DFT results

- alpha-boron suboxide, +1.6% axial strain along [1-100] at fixed cross-section: HSE06@PBE calculated E_g 2.8 eV
- MgSn5O6 (P4mm): rSCAN calculated E_g 0.8 eV